tungsten in Im-3m, no. 229, tantalum atoms randomly occupying tungsten lattice sites, defect-to-lattice-site ratio 25.0:100 by GGA-PBEsol => typical distance from Ta to the nearest Ta 2.77 Å, typical distance from Ta to the nearest W 2.73 Å, typical distance from W to the nearest W 2.71 Å